Compound	Symmetry	System	Functional	Result
CaY2SnC	P4/mmm	-	DFT (r2SCAN)	volume 23.8 Å³/atom
Al2Co3Fe	P4/mmm, #123	-	DFT (r2SCAN)	volume 11.4 Å³/atom
AgPSe3	C2/m	-	r2SCAN+rVV10	mean Bader basin volume (Ag) 21.3 Å³; mean Bader basin volume (P) 14.9 Å³; mean Bader basin volume (Se) 27.0 Å³
V2KRbBr8	R-3, #148	-	r2SCAN+U+rVV10	energy above hull 81 meV/atom; density 3.45 g/cm³
Fe2AlB2	Cmmm	-	DFT (r2SCAN)	mean interband ε2 from 800 to 2500 nm 12
VPdSe4	Cm, #8	-	r2SCAN+rVV10	magnetisation 0.090 T; spin polarisation at Fermi level 22 %
Cu2InF6	Pnnm	-	DFT (r2SCAN)	bulk over shear modulus 2.29; longitudinal sound speed 3.55 km/s; transverse sound speed 1.86 km/s; mean sound speed 2.08 km/s; Debye temperature 259 K; minimum lattice thermal conductivity 0.71 W/(m K)
Al3ZnPd4La2	P-4m2, #115	-	DFT (r2SCAN)	width of hyperbolic range 0.00 eV; mean interband ε2 from 800 to 2500 nm 41
K5FrCl6	C2/m, #12	-	r2SCAN+rVV10	energy above hull 29 meV/atom; density 2.67 g/cm³; formation energy with spin-orbit coupling -2.256 eV/atom
C2H10CeCl3O3	P-1	-	r2SCAN+rVV10	other spins edge below the valence band top 2.68 eV; other spins edge above the conduction band bottom 0.87 eV
Pt12Pd3Ir	P4/mmm, #123	-	DFT (r2SCAN)	electrons per atom (filled shells, Ir 5d) 7.9; band centre from the Fermi level (filled shells, Ir 5d) -3.31 eV; electrons per atom (filled shells, Pd 4d) 9.2; band centre from the Fermi level (filled shells, Pd 4d) -2.84 eV; electrons per atom (filled shells, Pt 5d) 8.9; band centre from the Fermi level (filled shells, Pt 5d) -3.42 eV
Pu2Ba3LiO9	Cm, #8	-	DFT (r2SCAN)	net spin moment (with spin-orbit coupling) 0.97 μB per formula unit
RbCuScSe3	Cmcm	-	r2SCAN+rVV10	nearest neighbours (Cu–Se) 2.38 Å; nearest neighbours (Sc–Se) 2.70 Å; nearest neighbours (Rb–Se) 3.41 Å
orthorhombic KCdF3	Pnma	-	r2SCAN + SOC	valence spin splitting 0.00 meV; valence spin splitting coefficient α 0.00 eV Å; conduction spin splitting 0.00 meV; conduction spin splitting coefficient α 0.00 eV Å
CaTlPO4	P21/m, #11	-	r2SCAN+rVV10	electron density of states mass 1.4 m_e; effective density of conduction states at 300 K 3.9e+19 per cm³; distance to the next conduction band 0.00 eV; hole mass 3.6 m_e; hole density of states mass 9.1 m_e; effective density of valence states at 300 K 6.8e+20 per cm³
Al3Ru2Ni	Cmmm, #65	-	DFT (r2SCAN)	nearest neighbours (Ru–Al) 2.50 Å; nearest neighbours (Ni–Al) 2.55 Å
NbLiNaBr6	P-31c, #163	-	r2SCAN+rVV10	formation energy -1.34 eV/atom
TlCuIF2	P21/m	-	DFT (r2SCAN)	calculated least direct gap 0.90 eV; calculated band gap with spin-orbit coupling 0.47 eV
Fe3Ni5	Cmmm	-	DFT (r2SCAN)	resistivity times mean free path along worst axis 10.3 ×10⁻¹⁶ Ω m²; spin polarisation of current 73 %
AgNi3(HPO4)2(PO4)	C2/c	-	r2SCAN+U	calculated least direct gap 3.29 eV
Ge2SbTe4	C2/m, #12	-	r2SCAN+rVV10	bulk modulus 40 GPa
Al2Zn2Au4Sr3	P-3m1, #164	-	DFT (r2SCAN)	width of hyperbolic range 0.00 eV; mean interband ε2 from 800 to 2500 nm 26
Sn2BaRb2Te4	C2/m, #12	119Sn Mössbauer spectrum	r2SCAN+rVV10	isomer shift against CaSnO3 or SnO2 (Sn) 2.92 mm/s; quadrupole splitting (Sn) 0.71 mm/s; field gradient Vzz (Sn) -8.44 ×10²¹ V/m²; field gradient's asymmetry (Sn) 0.29
C10H10CuN2O6P2	P-1, #2	-	r2SCAN+rVV10	nearest neighbours (H–O) 1.01 Å; nearest neighbours (H–C) 1.08 Å; nearest neighbours (N–C) 1.34 Å; nearest neighbours (P–O) 1.49 Å; nearest neighbours (Cu–O) 1.95 Å